DFT results

| Formula | Space group | Case | observed | Functional | Theoretical band gap [eV] |
|---|---|---|---|---|---|
| As₃Fe₄Si | P6₃/mmc | - | - | r2SCAN | 0.00 |
| Ge₃N₄ (germanium nitride) | P3̄m1 | - | - | HSE06 | 3.59 |
| In₂MoRuSe₆ | P1̄ | - | - | r2SCAN+rVV10 | 0.35 |
| As₂SSeTe | P2₁/c | - | - | HSE06 | 1.39 |
| Fe₁₀Ga₄GeV₅ | I4/m | - | - | r2SCAN | 0.00 |
| LaSc₃Si₃ | Immm | - | - | r2SCAN | 0.00 |
| Cu₃O₈TaTi₂ | C2 | - | - | r2SCAN | 1.11 |
| GeHf₆V₂ | P6₃/mmc | - | - | r2SCAN | 0.00 |
| CaFe₂O₄ (calcium ferrite) | P2₁ | - | CaFe2O4 (Pnma): band gap 1.9 eV (p-type) | r2SCAN+U | 3.41 |
| F₂₇Ge₄NO₂Sc₄ | P1 | - | - | HSE06 | 2.74 |
| V2C | Pbcn | - | VC0.5 (alloy, orthorhombic, Pbcn): band gap 0 eV (a metal, no gap) | r2SCAN | 0.00 |
| BiPbTe₃ | R3̄ | - | - | r2SCAN+rVV10 | 0.00 |
| CdCu₃O₁₂Tc₄ | Im3̄ | - | - | r2SCAN+U | 0.88 |
| Y2RhSb | Pnma | - | - | r2SCAN | 0.00 |
| rhombohedral graphite (carbon) | - | non-spin-polarized | C (diamond, Fd-3m): band gap 5.4 eV (298 K) | r2SCAN+rVV10 | 0.00 |
| CdInMoO4 | Imma | - | - | r2SCAN+U | 0.96 |
| N₅Nb₂Ti₂Zr | P6̄m2 | - | - | r2SCAN | 0.00 |
| MoO₂ (molybdenum dioxide) | Pnma | non-spin-polarized | - | r2SCAN | 0.00 |
| Mn2(CN2)S2 | C2/m | - | - | HSE06 | 1.33 |
| O₅SiSnZn | Cmme | - | - | r2SCAN+rVV10 | 2.69 |
| CrITe | P3m1 | - | - | HSE06 | 0.91 |
| BiFNiO₂ | Cc | - | - | r2SCAN+rVV10 | 1.98 |
| LaF (lanthanum monofluoride) | I4/mmm | - | - | r2SCAN | 0.00 |
| Mg2NbN3 | R3c | - | - | DD-r2SCANH with spin-orbit coupling | 2.79 |
| O₄SSr₂W | C2/c | - | - | r2SCAN | 1.96 |
| MnO₇RuS | P3̄ | - | - | HSE06+D3 | 1.32 |
| FeHf₂P | P2₁/m | - | - | r2SCAN | 0.00 |
| perovskite strontium hafnium sulfide | - | - | - | r2SCANh | 1.57 |
| BaBiCs | P6̄2m | - | - | r2SCAN+rVV10 | 0.54 |
| Fe₃Te | P6₃/mmc | - | - | r2SCAN | 0.00 |
| O₆Os₂Ra | P3̄1m | - | - | HSE06 | 2.11 |
| WOI2 | Pmmn | - | - | HSE06+D3 | 0.61 |